Computed values

| compound | case | functional | remark | Bader charge of the attacked C [e] | Bader charge of the double bond's other C [e] | Bader charge of the molecule's O [e] | Bader charge of the transferred H [e] |
|---|---|---|---|---|---|---|---|
| a-C:H network whose H atomic fraction is 36% (represented by C96H54) | reaction C=C + H2O → C(OH)-CH of one molecule with one C=C bond, at one 1.33 Å bond picked as typical, with the attacked C bonded to 3 C, and the double bond's other C to 3 C at angles of 108° and 125° to the bond, with the molecule beside it, before it reacts | r2SCAN+rVV10 | the glass is a bond-switching model | 0.06 | -0.20 | -1.24 | 0.60 |